At the vdW-DF-cx level, a (100) slab of Fe<sub>2</sub>Co<sub>2</sub>Ni (I4mm) (7.4 Å thick film) shows a density of states within about 0.2 eV of the Fermi level of 1.082 states/eV per atom, a spin polarisation near the Fermi level of -58.54 % and a largest spin moment on one atom of 2.937 μB.

At the r²SCAN level, ZnCdSn<sub>2</sub>As<sub>3</sub>Sb (P1) shows an energy of mixing from Cd2Sn2As3Sb and Zn2Sn2As3Sb in the C2 structure of 5.821 meV/atom.

At the r2SCAN+rVV10 level, a (100) slab of ZrTiGeSi<sub>3</sub> (C2) (8.7 Å thick film) (remark: doubtful: it includes the strain energy of another functional's geometry) shows a surface energy of 1.7 J/m².

At the r²SCAN level, In<sub>4</sub>Al<sub>5</sub>Ga<sub>3</sub>P<sub>6</sub>As<sub>6</sub> (P1) shows a mean electron mass of 0.17 electron masses.

According to BEEF-vdW, Ag2GeS3 (Cm) has a density of states within about 0.4 eV of the Fermi level of 0.100 states/eV per atom.

At the HSE06 level, Fr<sub>2</sub>NiF<sub>4</sub> (I4/mmm) (remark: doubtful) shows a mean electron mass of 4.62 electron masses.

According to SCAN, H2MgHgO2F2 (Pm) (remark: doubtful: it includes the strain energy of another functional's geometry) has an energy of mixing from HMgOF and HHgOF in the Pmn21 structure of 13.22 meV/atom.

According to r²SCAN, the (100) surface of UIr2Si2 (P4/nmm) (4.1 Å film) (remark: not the ground state) has a density of states within about 0.2 eV of the Fermi level of 0.426 states/eV per atom, a spin polarisation near the Fermi level of 35.04 % and a largest spin moment on one atom of 2.145 μB.

According to TM, a (100) slab of Ru<sub>5</sub>Rh (C2/m) (14.1 Å thick film) (remark: doubtful: it includes the strain energy of another functional's geometry) has a surface energy of 3.6 J/m².

At the PBEsol level, YCoSi (P4/nmm) shows a density of states within about 0.4 eV of the Fermi level of 0.882 states/eV per atom.

At the r²SCAN level, the (110) surface of Ga2GeTe (I-42d) (12.6 Å film) shows a calculated band gap of 0.8 eV.

At the PBEsol level, EuCu3Mn4O12 (Im-3) (remark: not the ground state) shows a density of states within about 0.4 eV of the Fermi level of 0.578 states/eV per atom, a spin polarisation near the Fermi level of 62.21 % and a largest spin moment on one atom of 6.256 μB.

According to PBEsol, BaInTaO<sub>5</sub> (C2/c) (remark: without LO-TO splitting) has a top optical phonon of 855 cm⁻¹.

At the PBEsol level, Rh<sub>2</sub>MoWO<sub>10</sub> (Pmm2) shows a density of states within about 0.4 eV of the Fermi level of 0.350 states/eV per atom, a spin polarisation near the Fermi level of 7.79 % and a largest spin moment on one atom of 0.146 μB.

According to SevenNet-l3i5+D3(BJ) (machine-learned potential), RbLiSnBr<sub>3</sub>Cl<sub>3</sub> (P1) has a shear modulus (Hill average) of 4.78 GPa, a Young's modulus (Hill average) of 12.71 GPa, a highest zone-centre vibration of the computed cell of 311.4 cm⁻¹, an energy of mixing from RbLiSnCl6 and RbLiSnBr6 in the P312 structure of -0.607 meV/atom, a Poisson's ratio (Hill average) of 0.329 and a longitudinal speed of sound in a polycrystal of 2.379 km/s.

At the PBEsol level, a neutral copper interstitial in BaNb<sub>2</sub>O<sub>6</sub> (C2/m) (27-atom simulation cell, with respect to the elemental phases) (remark: doubtful) shows a defect formation energy of 2.4 eV.